| Formula | Space group | Case | Method | Remark | Result |
|---|---|---|---|---|---|
| SrMgF4 | Cmc21 | Al on Mg's site, in the growth that favours it most | r²SCAN with HSE06 band edges | - | ΔHf (EF = E_VBM + Eg/2) -2.19 eV |
| ScCuSrS₃ | Cmcm | sulfur vacancy (V_S), on the 8f position with (x, y, z) = (0, 0.37, 0.56) | r²SCAN with HSE06 band edges | further charges may be stable | no. of unpaired e⁻ (charge +2) 0.00; no. of unpaired e⁻ (charge +1) 1; no. of unpaired e⁻ (charge 0) 0.00 |
| Y₂BaSi₂O₇F₂ | P1̄ | (103̄) facet, terminated by a half layer of O, with a half layer of O and F beneath, from the bulk band edges | HSE | - | IP 8.1 eV |
| Mo₂Se₃S | P3m1 | hydrogen in an interstitial position (Hᵢ) | r²SCAN+rVV10 with HSE06 band edges | further charges may be stable | E(+/-) - E_VBM 1.05 eV; E_CBM - E(+/-) 0.16 eV |
| tetragonal barium metatitanate | - | (100) facet, BaO-terminated, with TiO₂ beneath and, on the other side, TiO₂-terminated, with BaO beneath | r²SCAN | - | mean surface excess energy per unit area 1.13 J m-2; energy of occupied surface states above the valence band maximum 0.74 eV; average of the principal surface stresses (mean of both faces, tension positive) 2.0 N/m |
| spinel zinc rhodate | - | nitrogen atom occupying an oxygen lattice site (N_O), under the most favorable growth conditions for the defect | r²SCAN with HSE06 band edges | further charges may be stable | ΔHf (EF = E_VBM + Eg/2) 2.15 eV |
| Cd₅SeS₄ | R3m | (112̄0) facet, Cd₅SeS₄-terminated, with Cd₅SeS₄ beneath, from the bulk band edges | HSE | - | conduction band minimum below the vacuum level 4.6 eV |
| Ti₃CN₂ | Immm | (001) facet, terminated by a half layer of TiC, with TiN beneath | r²SCAN | - | work function φ 3.6 eV |